First-principles data

Compound	Space group	Method	Result
Cl2 Cr1 O2 Sc1	#25	r2SCAN+U+rVV10	per-atom electron population of the occupied Cl(3p) states 5.4; occupied Cl 3p band centre relative to the VBM -2.51 eV
Ce1 I3 O9	#14	r2SCAN	per-atom electron population of the occupied Ce(5d) states 1.0; occupied Ce 5d band centre relative to the VBM -5.88 eV; per-atom electron population of the occupied Ce(4f) states 1.2; occupied Ce 4f band centre relative to the VBM -0.33 eV; per-atom electron population of the occupied I(5p) states 2.1; occupied I 5p band centre relative to the VBM -7.78 eV
Cs2Sc2TiS6	C2/m	r2SCAN+rVV10	per-atom electron population of the occupied Cs(5p) states 6.0; occupied Cs 5p band centre relative to the VBM -8.41 eV; per-atom electron population of the occupied Sc(3d) states 1.6; per-atom electron population of the occupied Ti(3d) states 2.5; per-atom electron population of the occupied S(3p) states 4.9; occupied S 3p band centre relative to the VBM -2.13 eV
PuNi3-type ThFe3	#166	r2SCAN	per-atom electron population of the occupied Th(6d) states 3.2; centre of gravity of the occupied Th 6d states with respect to the Fermi energy -2.62 eV; per-atom electron population of the occupied Th(5f) states 0.6; centre of gravity of the occupied Th 5f states with respect to the Fermi energy -1.60 eV; per-atom electron population of the occupied Fe(3d) states 6.7; centre of gravity of the occupied Fe 3d states with respect to the Fermi energy -2.57 eV
Al4 Au3 In1 Y2	#115	r2SCAN	per-atom electron population of the occupied In(5p) states 2.4; centre of gravity of the occupied In 5p states with respect to the Fermi energy -3.75 eV; per-atom electron population of the occupied Al(3p) states 2.4; centre of gravity of the occupied Al 3p states with respect to the Fermi energy -3.39 eV
Co4 Cu1 La1	#187	r2SCAN	per-atom electron population of the occupied Cu(3d) states 9.7; centre of gravity of the occupied Cu 3d states with respect to the Fermi energy -3.37 eV
Ag2 O2 Zn1	#96	r2SCAN	per-atom electron population of the occupied Ag(4d) states 9.8; occupied Ag 4d band centre relative to the VBM -3.46 eV; per-atom electron population of the occupied Zn(3d) states 9.9; occupied Zn 3d band centre relative to the VBM -5.21 eV; per-atom electron population of the occupied O(2p) states 5.2; occupied O 2p band centre relative to the VBM -3.55 eV
Ag1 Cr3 Pd12	#123	r2SCAN	per-atom electron population of the occupied Cr(3d) states 4.8; centre of gravity of the occupied Cr 3d states with respect to the Fermi energy -1.85 eV; per-atom electron population of the occupied Pd(4d) states 9.3; centre of gravity of the occupied Pd 4d states with respect to the Fermi energy -2.68 eV; per-atom electron population of the occupied Ag(4d) states 9.8; centre of gravity of the occupied Ag 4d states with respect to the Fermi energy -4.28 eV